Within HSE06, a defect pair of a substitutional Bi atom and a substitutional P atom in diamond-cubic Ge (at the measured lattice, charge +1, spin 1/2, about Cs symmetry, nucleus: Ge with 3 Ge at 2.43 Å and 1 Bi at 2.70 Å, 4.48 Å from the atom with the most spin) (remark: this charge is never the stable one; rough, as it's sensitive to the k-mesh; the isotropic part lacks core polarization) is found to have an isotropic hyperfine coupling A_iso of the ⁷³Ge nucleus of -3.72 MHz and a b(⁷³Ge) (hyperfine tensor with A∥ = a + 2b) of -3.42 MHz.